alpha-cristobalite SiO2 (101) surface carrying 4.9 × 10¹⁴ single silanols/cm², band of the Si-O stretch of OH bonded to Si (mixed with the bend of OH bonded to Si; motion of the slab's own bonds; the lower in wavenumber of 2 such; one mode per cell) at the reacting site after the step O-SiMe3* + BCl3 → O-BCl2* + SiMe3Cl (earlier: SiMe3(NMe2) binds at O-H and loses NMe2 as HNMe2), 1.6 nm² supercell by rev-vdW-DF2 (remark: such values missed their lab check in r2SCAN+rVV10; the product may have lower forms) -> harmonic frequency 863 cm^-1